DFT results

HSE06-D3(BJ)//r2SCAN+rVV10 predicts that a neutral B atom on Ga's site in adsorbate-free GaAs(001)-β2(2×4) (2.55 nm² cell) (remark: r2SCAN+rVV10 missed its lab check) has a sixth-to-second-layer segregation energy for the fourfold site, negative if favorable of 0.16 eV, an energy of segregation from the sixth to the second atomic layer at a threefold site, negative when favourable of -0.05 eV and a layer-6-to-layer-4 segregation energy, negative values favour segregation of -0.09 eV.